Q: What does DFT-HSE06 give for TiHfO4 (C2/m, No. 12)?
A: The theoretical minimum direct band gap is 4.35 eV.

Q: What does DFT-r2SCAN give for Zr16Y5N24 (P-3m1, No. 164)?
A: The ρ_calc is 6.08 g/cc, the energy relative to competing phases is 93 meV/atom, the cohesive energy (E_coh) is 6.87 eV atom⁻¹ and the DOS(E_F) is 0.23 per eV per atom.